Simulation summary

Mo(CO)(NO)(ads) → Mo(CO)(ads) + NO(ads) on Mo(321) by RPBE//rev-vdW-DF2 -> activation barrier from the adsorbed reactant 0.73 eV
CCCHCHCHO(ads) → CHCHCHCC(ads) + O(ads) on the Cu(111) surface by RPBE//rev-vdW-DF2 -> activation barrier from the adsorbed reactant 1.92 eV
CCC(CH$_{2}$)CO(ads) → CH$_{2}$CCC(ads) + CO(ads) on Ru(10-15) by r²SCAN+rVV10//rev-vdW-DF2 (remark: the same calculation in rev-vdW-DF2 missed its lab check) -> activation barrier from the adsorbed reactant 1.02 eV
reaction Rh(acac)(cod)* → Rh(cyclo[CH2CH2CHCHCH2CHCHCH])(acac)* + H* on Rh(111) precovered with 3.8 NH per nm², 1.57 nm² cell, acac: acetylacetonate, cod: 1,5-cyclooctadiene by r²SCAN+rVV10//rev-vdW-DF2 (remark: the same calculation in rev-vdW-DF2 missed its lab check on clean surfaces' barriers; the slab's lower magnetic state isn't used) -> activation barrier from the adsorbed reactant 0.84 eV, energy of the transition state less that on the clean surface, both relative to the gas 0.91 eV